| crystal | system | method | remark | result |
|---|---|---|---|---|
| amorphous In-Ga mixed oxide with a molar In-to-Ga ratio of 3:1 | O atom (neighbours Ga at 1.88 Å (which has 4 O), Ga at 2.15 Å (6 O), In at 2.18 Å (6 O), In at 2.38 Å (6 O)), sample 5, generated by quenching, no defect introduced, smeared by 1 eV, energy axis anchored to the peak position measured for ZnO | LAK with a full core hole on r2SCAN geometries | such values missed their lab check; a learned potential made the glass | O K-edge absorption threshold (taken at a cross-section of 0.25 Mb) 532.06 eV; spectral centroid E_c of the oxygen K-edge absorption in the range 528 to 548 eV 538.28 eV; X-ray absorption peak energy E_p (O K edge, 1st of 3 peaks) 534.7 eV; O K-edge NEXAFS peak energy (2nd peak out of 3) 538.5 eV; position of the 3rd of 3 oxygen K-edge X-ray absorption peaks 541.1 eV |
| amorphous In-Zn mixed oxide with a molar In-to-Zn ratio of 1:3 | O atom (neighbours Zn at 1.88 Å (which has 4 O), Zn at 1.95 Å (4 O), Zn at 1.96 Å (4 O)), sample 5, generated by quenching, no defect introduced, smeared by 1 eV, energy axis anchored to the peak position measured for ZnO | LAK with a full core hole on r2SCAN geometries | such values missed their lab check; a learned potential made the glass | O K-edge absorption threshold (taken at a cross-section of 0.25 Mb) 531.39 eV; spectral centroid E_c of the oxygen K-edge absorption in the range 528 to 548 eV 538.32 eV; X-ray absorption peak energy E_p (O K edge, 1st of 3 peaks) 534.8 eV; O K-edge NEXAFS peak energy (2nd peak out of 3) 539.6 eV; position of the 3rd of 3 oxygen K-edge X-ray absorption peaks 543.0 eV |
| a-InGaZnO (In:Ga:Zn = 1:3:2) | O atom (neighbours Ga at 1.83 Å (which has 4 O), Zn at 1.97 Å (4 O), In at 2.20 Å (6 O)), sample 8, generated by quenching, no defect introduced, smeared by 1 eV, energy axis anchored to the peak position measured for ZnO | r2SCAN with half a core hole | such values missed their lab check; a learned potential made the glass | O K-edge absorption threshold (taken at a cross-section of 0.25 Mb) 531.60 eV; spectral centroid E_c of the oxygen K-edge absorption in the range 528 to 548 eV 538.71 eV; X-ray absorption peak energy E_p (O K edge, 1st of 3 peaks) 533.4 eV; O K-edge NEXAFS peak energy (2nd peak out of 3) 537.5 eV; position of the 3rd of 3 oxygen K-edge X-ray absorption peaks 542.8 eV |
| a-InGaZnO (In:Ga:Zn = 2:1:1) | O atom (neighbours Zn at 1.98 Å (which has 4 O), In at 2.11 Å (6 O), In at 2.18 Å (6 O), In at 2.19 Å (5 O); 2.28 Å from the defect) at an O vacancy (charge +2; the missing O was bonded to 3 In and 1 Zn; nearest metals In at 2.2 Å, In at 2.4 Å, In at 2.4 Å, Zn at 2.9 Å and Ga at 3.5 Å), spectral broadening 1 eV, measured ZnO peak used as the energy calibration standard | r2SCAN with a full core hole | such values missed their lab check; a learned potential made the glass; includes a lasting rearrangement of the glass | O K-edge absorption threshold (taken at a cross-section of 0.25 Mb) 532.00 eV; spectral centroid E_c of the oxygen K-edge absorption in the range 528 to 548 eV 538.31 eV; X-ray absorption peak energy E_p (O K edge, 1st of 2 peaks) 533.8 eV; O K-edge NEXAFS peak energy (2nd peak out of 2) 539.0 eV |
| amorphous InGaZnO4 with a low mass density of 4.75 g cm⁻³ | O atom (neighbours Ga at 1.86 Å (which has 4 O), Zn at 1.92 Å (3 O), In at 2.21 Å (5 O)), sample 8, generated by quenching, no defect introduced, smeared by 1 eV, energy axis anchored to the peak position measured for ZnO | r2SCAN with half a core hole | such values missed their lab check; a learned potential made the glass | O K-edge absorption threshold (taken at a cross-section of 0.25 Mb) 531.96 eV; spectral centroid E_c of the oxygen K-edge absorption in the range 528 to 548 eV 538.71 eV; X-ray absorption peak energy E_p (O K edge, 1st of 5 peaks) 534.4 eV; O K-edge NEXAFS peak energy (2nd peak out of 5) 536.8 eV; position of the 3rd of 5 oxygen K-edge X-ray absorption peaks 538.9 eV; X-ray absorption peak energy E_p (O K edge, 4th of 5 peaks) 542.6 eV |
| a-In2O3 | O atom (neighbours In at 2.08 Å (which has 5 O), In at 2.20 Å (6 O), In at 2.29 Å (5 O), In at 2.45 Å (6 O); 2.32 Å from the defect) at an O vacancy (charge +2; the missing O was bonded to 4 In; nearest metals In at 2.5 Å, In at 2.5 Å, In at 2.5 Å, In at 2.7 Å and In at 3.5 Å), spectral broadening 1 eV, measured ZnO peak used as the energy calibration standard | r2SCAN with a full core hole | such values missed their lab check; a learned potential made the glass | O K-edge absorption threshold (taken at a cross-section of 0.25 Mb) 530.67 eV; spectral centroid E_c of the oxygen K-edge absorption in the range 528 to 548 eV 538.03 eV; X-ray absorption peak energy E_p (O K edge, 1st of 3 peaks) 532.1 eV; O K-edge NEXAFS peak energy (2nd peak out of 3) 538.0 eV; position of the 3rd of 3 oxygen K-edge X-ray absorption peaks 545.5 eV |
| amorphous In-Ga mixed oxide with a molar In-to-Ga ratio of 2:1 | O atom (neighbours In at 2.15 Å (which has 5 O), In at 2.21 Å (5 O), In at 2.22 Å (5 O), In at 2.38 Å (6 O); 2.33 Å from the defect) at an O vacancy (charge 0; the missing O was bonded to 2 In and 1 Ga; nearest metals Ga at 1.6 Å, In at 2.0 Å, In at 2.6 Å, In at 3.1 Å and In at 3.4 Å), spectral broadening 1 eV, measured ZnO peak used as the energy calibration standard | LAK with a full core hole on r2SCAN geometries | such values missed their lab check; a learned potential made the glass | O K-edge absorption threshold (taken at a cross-section of 0.25 Mb) 531.27 eV; spectral centroid E_c of the oxygen K-edge absorption in the range 528 to 548 eV 537.75 eV; X-ray absorption peak energy E_p (O K edge, 1st of 3 peaks) 533.0 eV; O K-edge NEXAFS peak energy (2nd peak out of 3) 538.9 eV; position of the 3rd of 3 oxygen K-edge X-ray absorption peaks 541.9 eV |
| amorphous Ga-Zn mixed oxide with a molar Ga-to-Zn ratio of 1:1 | O atom (neighbours Ga at 1.81 Å (which has 4 O), Zn at 1.90 Å (4 O), Zn at 1.99 Å (4 O)), sample 6, generated by quenching, no defect introduced, smeared by 1 eV, energy axis anchored to the peak position measured for ZnO | LAK with a full core hole on r2SCAN geometries | such values missed their lab check; a learned potential made the glass | O K-edge absorption threshold (taken at a cross-section of 0.25 Mb) 532.28 eV; spectral centroid E_c of the oxygen K-edge absorption in the range 528 to 548 eV 538.55 eV; X-ray absorption peak energy E_p (O K edge, 1st of 2 peaks) 535.2 eV; O K-edge NEXAFS peak energy (2nd peak out of 2) 545.6 eV |
| amorphous In-Zn oxide (In:Zn = 2:1) | O atom (neighbours In at 2.06 Å (which has 5 O), In at 2.09 Å (6 O), In at 2.15 Å (6 O)), defect-free, quenched sample 7, 1 eV broadening, energy scale calibrated to ZnO's measured peak | r2SCAN with a full core hole | such values missed their lab check; a learned potential made the glass | O K-edge absorption threshold (taken at a cross-section of 0.25 Mb) 531.36 eV; spectral centroid E_c of the oxygen K-edge absorption in the range 528 to 548 eV 538.30 eV; X-ray absorption peak energy E_p (O K edge, 1st of 4 peaks) 533.6 eV; O K-edge NEXAFS peak energy (2nd peak out of 4) 535.7 eV; position of the 3rd of 4 oxygen K-edge X-ray absorption peaks 541.4 eV; X-ray absorption peak energy E_p (O K edge, 4th of 4 peaks) 544.7 eV |
| a-InGaZnO (In:Ga:Zn = 2:3:1) | O atom (neighbours Zn at 2.00 Å (which has 4 O), Ga at 2.05 Å (5 O), In at 2.15 Å (6 O), In at 2.32 Å (6 O)), sample 2, generated by quenching, no defect introduced, smeared by 1 eV, energy axis anchored to the peak position measured for ZnO | LAK with a full core hole on r2SCAN geometries | such values missed their lab check; a learned potential made the glass | O K-edge absorption threshold (taken at a cross-section of 0.25 Mb) 532.24 eV; spectral centroid E_c of the oxygen K-edge absorption in the range 528 to 548 eV 538.16 eV; X-ray absorption peak energy E_p (O K edge, 1st of 3 peaks) 534.3 eV; O K-edge NEXAFS peak energy (2nd peak out of 3) 539.6 eV; position of the 3rd of 3 oxygen K-edge X-ray absorption peaks 547.0 eV |
| amorphous Ga-Zn mixed oxide with a molar Ga-to-Zn ratio of 5:1 | O atom (neighbours Ga at 1.85 Å (which has 4 O), Ga at 1.87 Å (4 O), Ga at 1.91 Å (4 O)), sample 4, generated by quenching, no defect introduced, smeared by 1 eV, energy axis anchored to the peak position measured for ZnO | r2SCAN with a full core hole | such values missed their lab check; a learned potential made the glass | O K-edge absorption threshold (taken at a cross-section of 0.25 Mb) 533.19 eV; spectral centroid E_c of the oxygen K-edge absorption in the range 528 to 548 eV 538.96 eV; X-ray absorption peak energy E_p (O K edge, 1st of 3 peaks) 534.7 eV; O K-edge NEXAFS peak energy (2nd peak out of 3) 538.4 eV; position of the 3rd of 3 oxygen K-edge X-ray absorption peaks 547.4 eV |
| amorphous In-Zn oxide (In:Zn = 1:2) | O atom (neighbours Zn at 2.00 Å (which has 4 O), In at 2.12 Å (5 O), In at 2.17 Å (5 O), In at 2.42 Å (6 O); 2.68 Å from the defect) at an O vacancy (charge +2; the missing O was bonded to 2 In and 2 Zn; nearest metals Zn at 2.2 Å, Zn at 2.7 Å, In at 2.8 Å, In at 3.0 Å and Zn at 3.1 Å), 1 eV broadening, energy scale calibrated to ZnO's measured peak | r2SCAN with a full core hole | such values missed their lab check; a learned potential made the glass | O K-edge absorption threshold (taken at a cross-section of 0.25 Mb) 531.11 eV; spectral centroid E_c of the oxygen K-edge absorption in the range 528 to 548 eV 538.44 eV; X-ray absorption peak energy E_p (O K edge, 1st of 3 peaks) 532.5 eV; O K-edge NEXAFS peak energy (2nd peak out of 3) 535.5 eV; position of the 3rd of 3 oxygen K-edge X-ray absorption peaks 539.7 eV |
| a-InGaZnO (In:Ga:Zn = 5:1:6) | O atom (neighbours Ga at 1.83 Å (which has 4 O), Zn at 1.98 Å (5 O), In at 2.14 Å (6 O), Zn at 2.35 Å (5 O)), sample 5, generated by quenching, no defect introduced, smeared by 1 eV, energy axis anchored to the peak position measured for ZnO | LAK with a full core hole on r2SCAN geometries | such values missed their lab check; a learned potential made the glass | O K-edge absorption threshold (taken at a cross-section of 0.25 Mb) 532.14 eV; spectral centroid E_c of the oxygen K-edge absorption in the range 528 to 548 eV 538.46 eV; X-ray absorption peak energy E_p (O K edge, 1st of 2 peaks) 535.2 eV; O K-edge NEXAFS peak energy (2nd peak out of 2) 537.8 eV |
| amorphous In-Ga-Zn oxide (In:Ga:Zn = 1:4:1) | O atom (neighbours Ga at 1.83 Å (which has 4 O), Ga at 1.92 Å (5 O), Ga at 1.94 Å (5 O)), defect-free, quenched sample 3, 1 eV broadening, energy scale calibrated to ZnO's measured peak | r2SCAN with a full core hole | such values missed their lab check; a learned potential made the glass | O K-edge absorption threshold (taken at a cross-section of 0.25 Mb) 532.58 eV; spectral centroid E_c of the oxygen K-edge absorption in the range 528 to 548 eV 539.32 eV; X-ray absorption peak energy E_p (O K edge, 1st of 4 peaks) 534.6 eV; O K-edge NEXAFS peak energy (2nd peak out of 4) 538.2 eV; position of the 3rd of 4 oxygen K-edge X-ray absorption peaks 542.1 eV; X-ray absorption peak energy E_p (O K edge, 4th of 4 peaks) 546.4 eV |
| amorphous In-Zn mixed oxide with a molar In-to-Zn ratio of 5:1 | O atom (neighbours In at 2.17 Å (which has 5 O), In at 2.20 Å (5 O), In at 2.29 Å (5 O), In at 2.45 Å (5 O); 2.4 Å from the defect) at an O vacancy (charge +2; the missing O was bonded to 3 In; nearest metals In at 2.5 Å, In at 2.6 Å, In at 2.6 Å, In at 3.4 Å and In at 3.4 Å), spectral broadening 1 eV, measured ZnO peak used as the energy calibration standard | r2SCAN with half a core hole | such values missed their lab check; a learned potential made the glass | O K-edge absorption threshold (taken at a cross-section of 0.25 Mb) 531.23 eV; spectral centroid E_c of the oxygen K-edge absorption in the range 528 to 548 eV 537.76 eV; X-ray absorption peak energy E_p (O K edge, 1st of 3 peaks) 533.3 eV; O K-edge NEXAFS peak energy (2nd peak out of 3) 537.4 eV; position of the 3rd of 3 oxygen K-edge X-ray absorption peaks 545.0 eV |
| a-Ga2O3 | O atom (neighbours Ga at 1.76 Å (which has 4 O), Ga at 1.83 Å (5 O)), sample 5, generated by quenching, no defect introduced, smeared by 1 eV, energy axis anchored to the peak position measured for ZnO | r2SCAN with a full core hole | such values missed their lab check; a learned potential made the glass | O K-edge absorption threshold (taken at a cross-section of 0.25 Mb) 531.04 eV; spectral centroid E_c of the oxygen K-edge absorption in the range 528 to 548 eV 538.32 eV; X-ray absorption peak energy E_p (O K edge, 1st of 5 peaks) 534.6 eV; O K-edge NEXAFS peak energy (2nd peak out of 5) 538.2 eV; position of the 3rd of 5 oxygen K-edge X-ray absorption peaks 540.1 eV; X-ray absorption peak energy E_p (O K edge, 4th of 5 peaks) 542.3 eV |